Computed values

[PBE0@PBE] KI (space group Pm-3m), (110) surface, 6.1 Å film: ionization energy = 6.20 eV [experiment: KI (Fm-3m): ionisation energy 7.3 eV (photoemission threshold)]